Q: What does r2SCAN+rVV10 give for the reaction B-O + HCl → B-Cl + H-O of one molecule with one B-O bond in borosilicate glass (Si₃₀B₈O₇₂ model, Si:B = 15:4) (at the transition state for a representative 1.36 Å B–O bond, attacked B coordinated by 3 O, leaving O by 1 B and 1 Si at 143° to the bond) (remark: the glass is a bond-switching model; the highest of 2 saddles)?
A: The imaginary frequency ν‡ with the rest of the glass network frozen is 468 cm^-1, the leaving-group distance d(B–O_lg) at the attacked B is 1.52 Å, the distance between the attacked B and the Cl of the molecule is 2.30 Å, the d(Cl_molecule–H_transferred) is 1.69 Å and the r(leaving O···transferred H) is 1.10 Å.

Q: What does r2SCAN+rVV10 give for the reaction Ge-Ge + H2 → Ge-H + H-Ge of one molecule with one Ge-Ge bond in amorphous GeSe (at one 2.65 Å bond picked for a low transition state, with the attacked Ge bonded to 2 Se and 2 Ge, and the leaving Ge to 2 Se and 2 Ge at angles of 92°, 114° and 116° to the bond, at the transition state) (remark: a learned potential made the glass)?
A: The imaginary frequency ν‡ with the rest of the glass network frozen is 75 cm^-1, the attacked germanium to leaving germanium distance is 4.16 Å, the Ge(attacked)–H(attacking, from the molecule) distance is 2.18 Å, the attacking hydrogen–transferred hydrogen separation is 0.80 Å and the r(leaving Ge···transferred H) is 2.11 Å.